DFT results

crystal, symmetry, system, theory, remark, result, lab value
AlAuSe2, No. 31, -, HSE06@PBE, -, calculated band gap 0.97 eV, -
ordered Zr0.5Ti0.5S2, No. 11, "(010) surface, 3.7 Å thick", PBE, -, ionization potential 6.43 eV, -
ordered Al0.75Ga0.25P, No. 215, -, GFN1-xTB (tight binding), -, volume 21.7 Å³/atom, -
CuPt-ordered Ga0.5Al0.5As, -, "(11-20) surface, 6.1 Å thick", HSE06@PBE, -, calculated smallest direct gap 1.098 eV, -
LiF, -, "(110) surface, 15.6 Å thick", PBE, -, ionization potential 7.15 eV, "LiF (Fm-3m): ionisation energy = 12.3 eV (approximate; called work function, vacuum level to valence band top)"
InAs, -, "(110) surface, 6.6 Å thick", LDA, doubtful: it includes the strain energy of another functional's geometry, surface energy 0.67 J/m2, "surface energy = 0.43 J/m² (single crystal, (110) face, indentation)"
Zn2PBr, No. 160, "sheet, 1-layer-thick film", HSE06, -, calculated smallest direct gap 1.275 eV, -
HgZnSeTe, P3m1, "(11-20) surface, 6.5 Å film", HSE06+D3(BJ), -, calculated smallest direct gap 2.142 eV, -
AlGa2Sb3, No. 156, "(11-20) surface, 4.4 Å thick", PBE, -, electron affinity 3.84 eV, -
Al2MnCu, P4/mmm, "Ni substituting for Cu, 1 in 8", MACE-MPA-0 (machine-learned potential), -, substitution energy -0.90 eV, -
trigonal BaSi2, No. 164, "(11-20) surface, 8.2 Å thick", PBE, -, mean distance to the nearest neighbour 2.762 Å; distance between the film's outermost nuclei 6.752 Å; shortest distance between two atoms 2.371 Å, -
ordered In0.75Ga0.25N, No. 156, "neutral indium vacancy (site 2 of 3), 32-atom supercell, elemental reference states", LDA, doubtful: it includes the strain energy of another functional's geometry, formation energy 6.62 eV, -
thortveitite-type In2Si2O7, -, "(110) surface, 10.4 Å thick", HSE06@PBE, -, ionization potential 8.68 eV, -
Ti4CuLiS8, No. 216, -, AM05, -, calculated band gap 0.00 eV, -
ordered Sc0.5In0.5N, No. 166, "(11-20) surface, 9.9 Å thick", HSE06, -, electron affinity 3.52 eV, -
Al9NbTaTi, No. 8, -, PBE, -, density of states within about 0.4 eV of the Fermi level 0.263 states/eV per atom, -
rock-salt LiCl, Fm-3m, "(001) surface, 12.8 Å film", PET-OMAD-S+D3(BJ) (machine-learned potential), -, surface energy 0.40 J/m2, -
GaBN2, No. 156, "(11-20) surface, 7.2 Å thick", PBEsol, -, surface energy 0.74 J/m2, -
ordered GaP0.5Sb0.5, No. 31, -, PBE, -, volume 25.1 Å³/atom, -
coesite (SiO2), -, "phosphorus incorporated on the oxygen sublattice (site 3 of 5), sublattice concentration 1/16", PBE0@PBE, -, calculated gap between filled and empty levels 3.021 eV; net spin moment of the cell 1 μB; largest spin moment on one atom 0.328 μB, -
Zn2Cd2Be3Te7, No. 160, "arsenic incorporated on the tellurium sublattice (site 1 of 7), dopant: As, 4.76%", PBEsol, -, lattice constant a 4.191 Å; lattice constant c 73.59 Å; mean distance from the doped site to its 4 nearest neighbours 2.350 Å; change in volume per atom -1.488 %, -
NbSbO5, No. 9, -, PBE0@PBE, -, calculated widest gap near the Fermi level 4.517 eV; calculated gap between filled and empty levels 4.517 eV, -
Al2Ni, No. 164, "(10-10) surface, 12.0 Å thick", PBEsol, -, work function 4.03 eV, -
W3Ge2Si4, No. 42, "neutral silicon vacancy (next to 5 Si and 5 W), 27-atom supercell, elemental reference states", MACE-MPA-0 (machine-learned potential), -, formation energy 1.97 eV, -
1T-PtSe2, -, "neutral selenium vacancy, 27-site supercell", PBE+D3(BJ), -, density of states within about 0.4 eV of the Fermi level 0.341 states/eV per atom, -
Co6Ir, No. 12, -, PBE, -, magnetic moment 1.41 μB/atom, -
ilmenite TiNiO3, -, -, PBEsol+U, -, largest spin moment on one atom 1.786 μB, "ordered moment = 2.2 μB (trigonal, for Ni, 4.2 K)"
alpha-NaS, No. 189, "(10-10) surface, 17.6 Å thick", PW91, -, electron affinity 3.40 eV, -
In7Te10, No. 155, "antimony incorporated on the tellurium sublattice (site 2 of 5), sublattice concentration 1/20", PBEsol, -, lattice constant a 14.93 Å; lattice constant c 18.86 Å; mean distance from the doped site to its 2 nearest neighbours 2.820 Å; change in volume per atom 1.117 %, -
ordered CdTe0.125Se0.875, No. 156, -, bond-order (force field), -, volume 28.3 Å³/atom, -
CuI, No. 156, "sheet, 1-layer-thick film", PBE+D3(BJ), -, electron affinity 2.69 eV, CuI (F-43m): electron affinity = 3 eV
Al4HfBa, No. 216, "zirconium incorporated on the hafnium sublattice, sublattice concentration 1/4", PET-OMat-S (machine-learned potential), -, substitution energy -0.48 eV, -